Simulation summary

Crystal & Symmetry & Method & Remark & Formation energy [eV/atom] \\
\hline
Pt4AgCu5 & P4/mmm, tetragonal & r2SCAN & - & -0.12 \\
Sr8Pd5Au & I-4, tetragonal & PBEsol & - & -0.48 \\
Rh2CoSn & I4/mmm, tetragonal & N12 & - & -0.33 \\
Cd5SeTe4 & I-4, tetragonal & LDA & doubtful: it includes the strain energy of another functional's geometry & -0.37 \\
CoNi2Cu & R-3m, rhombohedral & BEEF-vdW & doubtful: it includes the strain energy of another functional's geometry & 0.03 \\
Ti4AlGeN2 & P-6m2, hexagonal & PET-OMat-S (machine-learned potential) & - & -1.22 \\
Ca10LiIn & P-1, triclinic & vdW-DF-cx & doubtful: it includes the strain energy of another functional's geometry & -0.08 \\
La8Sb2Te4SeS & C2/m, monoclinic & LDA & doubtful: it includes the strain energy of another functional's geometry & -1.64 \\